DFT results

Task: estimate the DFT (r2SCAN) result for BaLaZn2Si2 in P-3m1, #164 (+2% isotropic strain within the (0001) plane).
Answer: computed energy band gap 0.0 eV

Q: What does rev-vdW-DF2 give for Ba2ZnO3 in Cmc21, #36?
A: The computed energy band gap is 1.9 eV.

Task: estimate the DFT (r2SCAN) result for Al7P2As3Sb2 in R3m.
Answer: lowest zone-center optical phonon frequency (negative if imaginary) 38.47 cm⁻¹

Task: estimate the DFT (r2SCAN) result for InGa3Sb3As in Pmm2.
Answer: lowest zone-center optical phonon frequency (negative if imaginary) 43.43 cm⁻¹

Q: What does DFT (PBEsol) give for La3YO6 in Cm, #8?
A: The average volume per atom is 15 Å³/atom.

Task: estimate the vdW-DF result for SrSnSSe in P4/mmm, #123.
Answer: formation energy per atom -1.5 eV per atom

Task: estimate the PET-OMat-S (machine-learned potential) result for AgPt2Ga in I4/mmm, #139.
Answer: average volume per atom 16 Å³/atom

Q: What does DFT (r2SCAN) give for Al6PAs4Sb in P3m1?
A: The lowest zone-center optical phonon frequency (negative if imaginary) is 41.99 cm⁻¹, the κl,avg (300 K) is 38.76 W/m·K, the κL perpendicular to c at 300 K is 48.03 W/m·K and the average lattice thermal conductivity of the isotopically pure crystal at 300 K is 39.05 W/m·K.

Q: What does TPSS give for BaLaAu2Sn2 in P-3m1, #164?
A: The average volume per atom is 29 Å³/atom.

Task: estimate the HSE12 result for Pt3Rh in Pm-3m.
Answer: computed energy band gap 0.0 eV

Q: What does B3PW91 give for CaMg2P2 in P-3m1, #164 (uniaxial ε_[0001] = -3.6%, ε⊥ = 0)?
A: The computed Eg^dir is 3.624 eV, the strain energy Es is 9.795 meV atom⁻¹ and the uniaxial tensile stress (negative in compression) is -3.964 GPa.

Task: estimate the DFT (PBEsol) result for Rh2PdAl in I4/mmm, #139 (remark: without LO-TO splitting).
Answer: highest phonon wavenumber at q = 0 (without LO–TO splitting) 268 cm⁻¹